Calculated properties

[one-shot HSE06 on r²SCAN+rVV10 orbitals and geometries] unsupported 6-cation-layer (100) slab cleaved from ferroelectric o-HfO₂ (Pca21), polarization along c, 1×2 supercell of 51 Å², unpassivated, 2 Sc on Hf sites plus 1 V_O, dopants in the central layers (remark: not checked against measurements; the doped film is only metastable; includes a rearrangement of a face): solution energy (taking up bixbyite Sc2O3 and giving off monoclinic HfO2) = 0.602 eV per Sc
[r²SCAN] amorphous In-Ga-Zn oxide (In:Ga:Zn = 2:3:1), Ga atom (bonded to 5 O; 3.90 Å from the defect) at interstitial H (charge +1; as a hydroxyl; nearest metals Ga at 2.5 Å, In at 2.6 Å, Ga at 2.7 Å, In at 2.9 Å and Ga at 2.9 Å) (remark: such values missed their lab check; a learned potential made the glass): quadrupole coupling C_Q of ⁷¹Ga = -9.8 MHz, field-gradient asymmetry η = 0.37
[r²SCAN] amorphous indium gallium oxide with an atomic In:Ga ratio of 1:5, 11 O atoms (those within 4 Å of the defect) at an O vacancy (charge +2; the missing O was bonded to 1 In and 2 Ga; nearest metals Ga at 2.2 Å, In at 2.3 Å, Ga at 2.7 Å, Ga at 2.9 Å and Ga at 3.3 Å) (remark: not checked against measurements; a learned potential made the glass; without the cell's charged background, about 0.2 eV higher per unit of positive charge): mean initial-state O 1s binding-energy shift (relative to the same atoms without the defect) = 0.40 eV
[r²SCAN+rVV10] slab model of the tetragonal HfO₂ (112) surface (P42/nmc, free-standing, 8 cation layers), orientation given for a 3.6 × 3.6 × 5.2 Å bulk cell, each surface carrying 3 adsorbed HF per 36 Å² (remark: not checked against measurements; the bare film is only metastable; it may have no barrier to the lower form; sensitive to the arrangement of H; only metastable): change in ionisation energy from the bare film (from the bulk band edge, mean of both faces) = 1.66 eV
[HSE06] beta-Si3N4 (P63/m), Nb on Si's site, charge 0, spin 1/2, about Cs symmetry, nucleus: Nb with 5 N at 1.94 to 2.76 Å, part of the defect and with the most spin: net spin on the atom (in its Voronoi cell) = 0.716 electrons, net s spin on the atom (in its PAW sphere) = 0.006 electrons, net p spin on the atom (in its PAW sphere) = 0.006 electrons, net d spin on the atom (in its PAW sphere) = 0.686 electrons
[optB86b-vdW on r²SCAN geometries] AuAl2 (Fm-3m), Cu migration by the vacancy mechanism, on Al's site, paired with a vacancy of Al (remark: not checked against measurements): solute-vacancy binding energy (positive if they attract) = 0.06 eV
[RPBE on rescaled rev-vdW-DF2 geometries] single Mg_Al defect 5.7 Å beneath the Al-terminated NiAl(100) surface (remark: the same calculation in rev-vdW-DF2 missed its lab check on pure metals; the clean slab may be magnetic): substitution energy (Mg taken from solid Mg, Al returned to solid Al) = 0.89 eV
[optB88-vdW//rev-vdW-DF2] reaction SiH3CH3* → CH3* + SiH3* on Si-terminated PtSi(011) (axes b < a < c) precovered with 17.7 Pt per nm², A = 1.58 nm² (remark: the same calculation in rev-vdW-DF2 missed its lab check on clean surfaces' barriers; only an estimate, as no saddle converged; it binds differently on the clean surface): energy of the transition state less that on the clean surface, both relative to the gas = -0.67 eV
[optB88-vdW//rev-vdW-DF2] Ru(Me-amd)2(CO)2 adsorbed on Ru(0001) precovered with 5.0 CH3 per nm², 1.59 nm² cell, Me-amd: N,N'-dimethylacetamidinate (remark: the same calculation in rev-vdW-DF2 missed its lab check on clean surfaces): adsorption energy (negative if bound) = -2.44 eV
[HSE06 on r²SCAN+rVV10 geometries] polar Pca2₁ Hf₀.₅Zr₀.₅O₂ with cation-site fractions of 6.25% Al and 3.12% W, fully relaxed, one Zr₁₅Hf₁₄Al₂WO₆₄ SQS, lowest unconstrained polarization switching pathway found for 32 f.u. (remark: not checked against measurements; may be too low; the saddle is unconfirmed): switching barrier = 7.0 meV per formula unit
[G0W0 from r²SCAN + r²SCAN relaxation energies] Aurivillius-phase strontium bismuth tantalum oxide (Cmc2₁), interstitial F (remark: a lower state may be missing; the host's gap is unsure; the carriers probably lie mostly on the host's atoms; the guest may have taken a host atom's site; not converged with the cell's size; not checked against measurements): transition level above valence band (+4/+3) = 0.80 eV
[ωB97X-D3(BJ)] reactant complex of the gas-phase reaction MoCp2 + SiF(OH)(OSiH3)2 → MoH(OSiF(OSiH3)2)Cp2, triplet; second reactant: a molecular model of a silanol beside a fluoride; surface modeled: silica: H-O distance (bond that the reaction breaks) = 0.98 Å, H-O Mayer bond order (bond that the reaction breaks) = 0.87, Mo-H distance (bond that the reaction forms) = 2.66 Å, Mo-H Mayer bond order (bond that the reaction forms) = 0.06, Mo-O distance (bond that the reaction forms) = 3.60 Å, Mo-O Mayer bond order (bond that the reaction forms) = 0.00
[HSE06 on r²SCAN geometries] amorphous InGaZnO_x (In/Ga/Zn molar ratio 2/1/2), O atom (bonded to 1 In and 3 Zn; 3.11 Å from the defect) at an O vacancy holding one H (charge -1; as H on metal; the missing O was bonded to 2 In and 2 Zn; nearest metals In at 2.0 Å, Zn at 2.0 Å, In at 2.1 Å, Zn at 2.3 Å and Ga at 3.4 Å) (remark: such values missed their lab check; a learned potential made the glass; it may ionize in a larger cell; metals trap two of the electrons, and in HSE06 such forms are almost never as stable as charge +1): quadrupole coupling C_Q of ¹⁷O = -3.10 MHz
[r²SCAN+rVV10//rev-vdW-DF2] dissociation of adsorbed HCOOH into adsorbed HCOO and H on the Rh(111) surface precovered with 1.9 MeCp ligands per nm², A = 1.57 nm² (remark: the same calculation in rev-vdW-DF2 missed its lab check on clean surfaces' barriers; the slab's lower magnetic state isn't used): activation barrier from the adsorbed reactant = 0.17 eV, reverse activation barrier from the separately adsorbed products = 1.16 eV
[r²SCAN] rutile titanium(IV) oxide, Cr atom occupying a Ti lattice site, spin-polarized, total moment 2 μB at charge state 0 and 3 μB at charge state -1 (remark: depends on the cell's size; such energies were too low in their lab check): vertical emission energy if radiative (electron capture at charge 0) = 0.67 eV
[HSE06 on r²SCAN geometries] amorphous InGaZnO_x (In/Ga/Zn molar ratio 1/1/4), In atom (bonded to 5 O; 3.74 Å from the defect) at an O vacancy (charge 0; the missing O was bonded to 1 In and 3 Zn; nearest metals Zn at 1.5 Å, Zn at 1.6 Å, Zn at 1.6 Å, In at 2.4 Å and Zn at 3.6 Å) (remark: such values missed their lab check, which had only other elements; a learned potential made the glass): quadrupole coupling C_Q of ¹¹⁵In = 162 MHz
[PBEsol] adsorbate-free Mo(110), band of the bend of CH bonded to two C and two Mo (mixed with the bend of CH bonded to two C and Mo; skeletal bend at CH bonded to two C and two Mo; the highest in wavenumber of 3 such; one mode per cell) at the reacting site after the step aniline → NHPh* + H* (aniline dissociates at a bond to H), simulation cell of 1.1 nm² (remark: not checked against measurements; the product may have lower forms): infrared intensity (per cell, field normal to the surface) = 2.2 km/mol
[r²SCAN+rVV10//rev-vdW-DF2] H-elimination step cyclo[CCCH₂CH₂CHCHCH₂CH₂]* → cyclo[CCCH₂CH₂CCHCH₂CH₂]* + H* on an Ir(100) slab (remark: the same calculation in rev-vdW-DF2 missed its lab check): activation barrier from the adsorbed reactant = 0.16 eV
[r²SCAN] vanadium aluminium carbide (P6₃/mmc), interstitial Ni: magnetic moment of Ni = 0 μB, relaxation volume = 10.4 Å³, shortest Ni-Al distance = 2.10 Å, shortest Ni-V distance = 2.69 Å
[r²SCAN+rVV10] fluorinated α-Al₂O₃(0001) with 10.2×10¹⁴ F/cm², reaction Al* + 3 F* + CH3OH(g) → Al vacancy + AlF2(OCH3)(g) + HF(g) at a top Al atom (originally bonded to 3 F and 3 O), with surface reconstruction, 1.37 nm² surface cell (remark: this method missed its lab check on which materials etch; the surface has many rebuilt forms, and lower ones may exist): overall reaction energy per atom removed = 5.28 eV
[r²SCAN] ZrB2 (P6/mmm), interstitial Cl, most stable site, Cl next to 2 B, Cl taken from HCl with release of H2 (remark: not checked against measurements): solution energy (without zero-point energy) = 12.00 eV, solution energy (with zero-point energy) = 12.04 eV
[r²SCAN+rVV10] lone Ru adatom at a step of Nb(110) whose edge runs along a close-packed row (remark: the adatom is metastable, as it's lower once it enters or rearranges the surface; the program warned about an electronic state; the slab's magnetism may be an artefact): energy at the step's foot relative to the terrace = -0.763 eV
[transition-state theory with Eckart tunneling on PW6B95-D3(BJ)//ωB97X-D3(BJ)] metathesis reaction VOCl₃ + SiH(CH₃)₃ → VH(O)Cl₂ + SiCl(CH₃)₃ in the gas phase (remark: not checked against measurements): log10 of the rate constant in cm³ molecule⁻¹ s⁻¹ (100 °C, high-pressure limit) = -24.7, log10 of the rate constant in cm³ molecule⁻¹ s⁻¹ (200 °C, high-pressure limit) = -22.7, log10 of the rate constant in cm³ molecule⁻¹ s⁻¹ (300 °C, high-pressure limit) = -21.3, log10 of the rate constant in cm³ molecule⁻¹ s⁻¹ (400 °C, high-pressure limit) = -20.3
[PBEsol] amorphous SiO₂ slab bearing 4.1 OH per square nanometer of surface, band of the symmetric C-H stretch of CH2 bonded to C and O (mixed with the symmetric C-H stretch of CH3 bonded to C; one mode per cell) at the reacting site after the step O-H* + SiMe3(OEt) → O-SiMe2(OEt)* + CH4, simulation cell of 1.5 nm² (remark: one small patch, and a learned potential made the glass; the product may have lower forms): mean length of the stretching bonds = 1.105 Å